Calculated properties

Q: What does r2SCAN+rVV10 give for CuMn5Te8 [F-43m]?
A: The Cu magnetic moment is -0.11 μ_B.

Task: estimate the r2SCAN meta-GGA result for PtF3 (platinum trifluoride) [R-3, rhombohedral].
Answer: F magnetic moment 0.06 μ_B

Q: What does r2SCAN meta-GGA give for TiTa4Nb [P-3m1]?
A: The Ti magnetic moment is 0.54 μ_B and the Nb magnetic moment is 0.11 μ_B.

Task: estimate the r2SCAN+U result for Pb3CuGe5O14 [C2/c, monoclinic].
Answer: Cu magnetic moment 0.71 μ_B

Q: What does r2SCAN+U+rVV10 give for NaPb2MnBr8 [P2/m]?
A: The Pb magnetic moment is -0.04 μ_B and the Mn magnetic moment is 4.38 μ_B.

Q: What does r2SCAN meta-GGA give for ScMnFe4 [F-43m, cubic]?
A: The Sc magnetic moment is -0.52 μ_B, the Mn magnetic moment is 3.84 μ_B and the Fe magnetic moment is 2.63 μ_B.

Task: estimate the r2SCAN+rVV10 result for PuBrCl [P3m1, trigonal].
Answer: Pu magnetic moment 5.15 μ_B

Task: estimate the r2SCAN meta-GGA result for Ag2Pt3O8 [C2/m, monoclinic].
Answer: Ag magnetic moment 0.23 μ_B